Calculated properties

Compound	Space group	System	Theory	Remark	Result
freestanding 2H-WS₂ (monolayer, 2% biaxial tensile strain) with one adsorbed F atom	-	-	r2SCAN+rVV10	-	most stable charge with Fermi level in mid gap 0.00 e
Si₀.₅Ge₀.₅(100)-2×1 with 1 ML of H (one on every dimer atom)	-	Cl atom (in BCl2; bonded to B; one of 2 alike) of the adsorbed product of the step Si-H* + BCl3 → Si-BCl2* + HCl, adsorbate coverage of 0.82 per nm²	r2SCAN ΔSCF on r2SCAN+rVV10 geometries	not checked against measurements; one random arrangement of the alloy; the product may have lower forms	core-level Cl 2p3/2 binding-energy shift (relative to Cl bonded to B in gaseous BCl3) -2.27 eV; initial-state part of the Cl 2p3/2 shift (relative to Cl bonded to B in gaseous BCl3) -0.24 eV; final-state (screening) part of the Cl 2p3/2 shift (relative to Cl bonded to B in gaseous BCl3) -2.03 eV
gas-phase dissociative ionization e⁻ + SeH(OSiMe3) → Se(OSiMe3)⁺ + H + 2 e⁻	-	-	ωB97M-V//ωB97X-D3(BJ)	not checked against measurements	thermochemical threshold energy at 0 K 10.99 eV
encounter complex in the gas-phase protolytic reaction of AlH(CH₃)₂ with H₂O₂ yielding AlH(CH₃)(OOH) and CH₄	-	spin multiplicity 1	ωB97X-D3(BJ)	-	H-C distance (bond that the reaction forms) 2.93 Å; H-C Mayer bond order (bond that the reaction forms) 0.00
wurtzite GaN	P63mc	Zn on Ga's site next to interstitial F, charge -1, spin 1/2, about Cs symmetry, nucleus: Ga with 4 N at 1.95 to 1.96 Å, 2.68 Å from the atom with the most spin	DD-PBE0 on HSE06 geometries	-	quadrupole coupling eQVzz/h of ⁶⁹Ga 5.18 MHz; net spin on the atom (in its Voronoi cell) -0.001 electrons
diamond-cubic germanium	-	Si_Ge–Bi_Ge center, at the measured lattice, charge +1, C3v symmetry, local vibrational mode: the 2nd highest of 2, mainly a stretch of Bi-Si	r2SCAN	-	share of the mode's kinetic energy (on the defect's Si) 0.85; share of the mode's kinetic energy (on a Bi 2.64 Å from the defect's Si) 0.04; share of the mode's kinetic energy (on a Ge 2.39 Å from the defect's Si, the highest in share of 3 such) 0.03; share of the mode's kinetic energy (on a Ge 2.39 Å from the defect's Si, the 2nd highest in share of 3 such) 0.03; share of the mode's kinetic energy (on a Ge 2.39 Å from the defect's Si, the 3rd highest in share of 3 such) 0.03; angle of the motion from a ⟨111⟩ direction (for the defect's Si) 0 degrees
amorphous In-Zn oxide (In:Zn = 5:1)	-	O atom (bonded to 3 In and 1 Zn; 3.48 Å from the defect) at interstitial H (charge +1; as a hydroxyl; nearest metals Zn at 2.5 Å, In at 2.6 Å, In at 2.6 Å, In at 3.0 Å and Zn at 3.2 Å)	r2SCAN	not checked against measurements; a learned potential made the glass; without the cell's charged background, about 0.2 eV higher per unit of positive charge; with the core hole its sign may differ	initial-state O 1s binding-energy shift (relative to its element's mean in the defect-free film) 0.03 eV; initial-state O 1s binding-energy shift (relative to the same atom without the defect) 0.02 eV
monoclinic ZrO2	P21/c	As on O's site, on the O site with 4 Zr neighbours at a mean 2.21 Å, net spin 0 μB at charge +5 and 1 μB at charge +4, in a metastable form at charge +5	HSE06	it has rearranged away from the named sites; one charge is never the lowest (negative U); an unsure charge correction; the carrier changes its orbital on the way; one vibration describes it poorly; such barriers missed their lab check, and real ones can be far lower	Marcus capture barrier (electron capture at charge +5) 0.21 eV
Hf₂Si₂O₅N₂ glass	-	one He atom, lowest-energy site in one cell, centered 2.97 Å from the nearest atom of the pristine glass, shortest contact He–O 2.98 Å	rev-vdW-DF2 on r2SCAN+rVV10 geometries	not checked against measurements; a learned potential made the glass	solution energy (from the free gas, negative if bound) -0.05 eV
amorphous SiO2 with 4.1 F per nm²	-	O atom (bonded to H and P; donating an H bond to F) of intact adsorbed BuPO3H2, coverage 0.69 per nm²	HSE06 ΔSCF on r2SCAN+rVV10 geometries	not checked against measurements; one small patch, and a learned potential made the glass; the surface is metastable, as it has a lower form	core-level O 1s binding-energy shift (relative to O bonded to H and P in gaseous BuPO3H2) 0.97 eV
β-trisilicon tetranitride	P6₃/m	Irᵢ center, charge +2, spin 1/2, about Ci symmetry, nucleus: N with 3 Si at 1.78 to 1.81 Å and 1 Ir at 2.26 Å, 2.26 Å from the atom with the most spin, mean of 2 alike	HSE06	-	isotropic ¹⁴N hyperfine coupling a 2.00 MHz; axial ¹⁴N hyperfine coupling b (A∥ = a + 2b) 0.34 MHz; quadrupole coupling eQVzz/h of ¹⁴N 0.84 MHz; field-gradient asymmetry η 0.50; net spin on the atom (in its Voronoi cell) 0.002 electrons; net s spin on the atom (in its PAW sphere) 0.001 electrons
CuInP₂S₆-type AgSbP₂S₆ monolayer	-	PE phase, fully optimized cell	r2SCAN+rVV10	not checked against measurements; it has no polar well	energy relative to the polar form 0.0 meV per 10-atom cell
reaction AlH3(N(CH3)3)* → AlH3* + N(CH3)3* on Al/Ni-terminated NiAl(110) precovered with 3.0 Me-amd per nm²	-	1.64 nm² cell, Me-amd: N,N'-dimethylacetamidinate	harmonic transition-state theory on optB88-vdW//rev-vdW-DF2	the same calculation in rev-vdW-DF2 missed its lab check on clean surfaces' barriers; getting through the layer probably has a higher barrier; may be too fast, as any rise to the separated fragments isn't counted	log10 of the forward rate constant in s⁻¹ (200 °C) 0.6; log10 of the forward rate constant in s⁻¹ (300 °C) 2.3; log10 of the forward rate constant in s⁻¹ (400 °C) 3.5; log10 of the reaction probability per collision from the gas (300 °C, if the layer doesn't block it) -8.9
MoO2Cl2 adsorbed on Si(100)-(2×1), with one Br on each dimer atom	-	coverage 0.85 per nm², intact	r2SCAN+rVV10	not checked against measurements; at best metastable, as a reacted form is lower in r2SCAN+rVV10	adsorption energy (negative if bound) -0.34 eV
Si dangling bond back-bonded to three Si atoms near the HfO₂/Si(001) interface	-	0.7 Å into the Si from interface 2, the lower (001) face of Si against HfO2, total charge 0, reaction: Si-H + H2O → Si-OH + H2	r2SCAN+rVV10	one path at one site in one model; an end point may not be fully relaxed; the path dips below its end; not checked against measurements	reaction energy (final less initial state) -0.77 eV
the aqueous cleavage of the W-O bond of WO2(OH)-OWO2OH (a cluster model of WO3) by OH⁻	-	1 further explicit water, etchant at 1 mol/L, hydrolysis	LC-ωPBE-D3(BJ)/SMD//B3LYP-D4	this method missed its lab check; the change with temperature is unreliable; the metal has fewer neighbors than in many solids, so may react far more easily than its film; the metal may hold too few waters; with so few waters the barrier may be far off; ωB97M-V's barriers on metals are below measured ones; forms with a further bridge, which can be much lower, were left out	log10 of the Eyring rate per bond in s⁻¹ (80 °C, 1 mol/L of etchant) 8.4
5-coordinated surface site of GaF₃ (01-12)	-	reaction Ga(SCH3)* + 2 F* → Ga vacancy + GaF2(SCH3)(g) at a top Ga atom (originally bonded to 5 F), periodic surface cell, 2.01 nm² in area	rev-vdW-DF2//r2SCAN+rVV10	not checked against measurements	desorption energy of the etch product 3.75 eV
H₂O₂-induced Ge–Si bond oxidation with F⁻ participation in aqueous medium for a cluster mimicking SiGe (Ge(SiH₃)₃-SiH₃)	-	microsolvated by 3 additional waters, 1 M etchant with its components preassociated, oxidation via a stepwise route	ωB97M-V/C-PCM//B3LYP-D4	this method missed its lab check; ωB97M-V's barriers for Ge and SiGe are far above those from measured etch rates	Gibbs energy barrier at 25 °C (largest rise from the reactants or any minimum reached first) 85.5 kJ/mol; log10 of the Eyring rate per bond in s⁻¹ (25 °C, 1 mol/L of preassociated etchant) -2.2
parallel bilayer of H-WTe2 on ZrS2 in AbC AbA stacking	-	registry given bottom first, anions in caps, strained to a shared lattice constant a	optB86b-vdW	not checked against measurements; rough, as the gap is nearly or fully closed	valence band maximum relative to the vacuum above -4.917 eV; conduction band minimum relative to the vacuum above -4.941 eV
WF₆(g) + 6 SiH(CH₃)₃(g) → W(s) + 6 SiF(CH₃)₃(g) + 3 H₂(g)	-	-	rev-vdW-DF2	this method missed its lab check, putting depositions too far uphill	electronic reaction energy -5.57 eV; reaction free energy with each gas at 1 bar (200 °C) -6.76 eV; reaction free energy with each gas at 1 bar (300 °C) -6.98 eV; reaction free energy with each gas at 1 bar (400 °C) -7.22 eV
alpha-aluminum(III) oxide	R-3c	Mg_Al–C_Al center, charge -1, spin 1/2, about C1 symmetry, nucleus: O with 1 C at 1.40 Å and 3 Al at 1.93 to 2.23 Å, 1.4 Å from the atom with the most spin	r2SCAN on HSE06 geometries	-	quadrupole coupling eQVzz/h of ¹⁷O -9.41 MHz; net spin on the atom (in its Voronoi cell) 0.058 electrons
substitutional chlorine impurity (Cl_O) in amorphous In-Ga-Zn-O of composition In:Ga:Zn = 5:1:6	-	EF at CBM, vs. ½Cl₂ and ½O₂, original O-site coordination: 1 Ga (1.87 Å) + 3 Zn (2.02, 2.10, 2.14 Å)	HISS	a learned potential made the glass; not checked against measurements; one site in one model; may include the glass's own relaxation; includes a lasting rearrangement of the glass	formation energy (charge +1) 1.11 eV
beta-gallium sesquioxide	C2/m	Li_Ga–Fe_Ga center, charge -2, spin 5/2, on the Ga site with 6 O at a mean 2.00 Å and the Ga site with 6 O at a mean 2.00 Å, about C1 symmetry, nucleus: O with 2 Ga at 1.82 to 1.84 Å and 1 Fe at 1.99 Å, 1.99 Å from the atom with the most spin	HSE06	-	isotropic ¹⁷O hyperfine coupling a -15.5 MHz; axial ¹⁷O hyperfine coupling b (A∥ = a + 2b) -1.94 MHz; quadrupole coupling eQVzz/h of ¹⁷O 5.94 MHz; field-gradient asymmetry η 0.23; net spin on the atom (in its Voronoi cell) 0.092 electrons; net s spin on the atom (in its PAW sphere) 0.009 electrons
C interstitial near the SiO₂/4H-SiC(1-100) interface	-	1.0 Å into the amorphous SiO2 from interface 2, bonded to 1 C + 1 O at charge +2, bonded to 1 C + 1 O + 1 Si at charge -2	HSE06	one site in one model	net spin moment (charge state +2) 0.00 μB; length of the C atom's shortest bond, to O (charge state +2) 1.183 Å; intrinsic atomic orbital (IAO) charge of the C atom (charge state +2) 0.52 e
association complex formed by SnCl₂ and SiH₂Cl₂ in the gas phase before they exchange ligands to yield SnHCl and SiHCl₃	-	spin multiplicity 1	PW6B95-D3(BJ)//ωB97X-D3(BJ)	not checked against measurements	enthalpy at 298 K relative to the separated reactants -29.4 kJ/mol
wurtzite-structure GaN containing 2.08 at.% lithium and 4.17 at.% hafnium relative to total cations	-	cell relaxed to zero stress, single Ga₄₅Hf₂LiN₄₈ SQS, all units switched together via the layered hexagonal phase	HSE06 on r2SCAN+rVV10 geometries	not checked against measurements	switching barrier 414.3 meV per formula unit
Ru(0001) with 1 ML of H in fcc sites	-	C atom (in C16H41HfN4, which has no bond to the surface; bonded to 3 H and C; one of 8 alike) of reacted Hf(NEt2)4 (turned into C16H41HfN4 (with H from the slab, with no bond to the surface)), adsorbate coverage of 0.63 per nm²	r2SCAN ΔSCF on r2SCAN+rVV10 geometries	not checked against measurements; other products may be lower	initial-state part of the C 1s shift (relative to C bonded to 3 H and C in gaseous Hf(NEt2)4, after adding the adsorbate-free surface's work function) 1.57 eV
GaP (F-43m) with Tl on 3.12% of the Ga sites (7.7×10²⁰ cm⁻³)	-	periodic array of neutral dopants, at the undoped r2SCAN lattice, no spin-orbit coupling	TASK on r2SCAN geometries	not checked against measurements	shift of the valence band edge on doping (aligned at the host's cores) 0.043 eV; spectral weight kept by the valence band edge 98 %; share of the valence band edge on Tl 1.6 %; shift of the conduction band edge on doping (aligned at the host's cores) -0.019 eV; spectral weight kept by the conduction band edge 90 %; share of the conduction band edge on Tl 7.1 %
PbGeSSe in SnS-type monolayer form, Ge and S up, Pb and Se down	-	with no polar displacement, on the polar form's lattice	HSE06 on r2SCAN+rVV10 geometries	not checked against measurements	energy relative to the polar form 455.00 meV per 4-atom cell
single silicon atom on the (100) face of palladium	-	-	transition-state theory on r2SCAN+rVV10 with PBEsol's prefactor	this method missed its lab check on barriers; the slab's magnetism may be an artefact	rate per path of hopping in the easiest direction (25 °C) 1.5e-16 s⁻¹; rate per path of hopping in the easiest direction (100 °C) 9e-11 s⁻¹; rate per path of hopping in the easiest direction (250 °C) 0.00035 s⁻¹; rate per path of hopping in the easiest direction (400 °C) 1.6 s⁻¹
gaseous MoOClBr	-	name: bromochlorooxomolybdenum	G0W0@ωB97X-D3(BJ)//ωB97X-D3(BJ)	not checked against measurements	binding energy of occupied level 1 (counted from the highest, with levels of like energy grouped) 9.4 eV; binding energy of occupied level 2 (counted from the highest, with levels of like energy grouped) 10.0 eV; binding energy of occupied level 3 (counted from the highest, with levels of like energy grouped) 11.3 eV; binding energy of occupied level 4 (counted from the highest, with levels of like energy grouped) 11.9 eV; binding energy of occupied level 5 (counted from the highest, with levels of like energy grouped) 12.2 eV; binding energy of occupied level 6 (counted from the highest, with levels of like energy grouped) 12.3 eV
OH-covered monoclinic HfO₂(-111) (2.3 terminal OH nm⁻², 2.3 bridging OH nm⁻²)	-	band of the Hf-O stretch of OH bonded to two Hf (one mode per cell) at the reacting site before the step O-MoF5* + H2O → O-MoF4(OH)* + HF (earlier: MoF6 binds at O-H and loses F as HF), computational cell 1.3 nm² in area	PBEsol	other bonds also changed, which the equation doesn't show	mean length of the stretching bonds 2.081 Å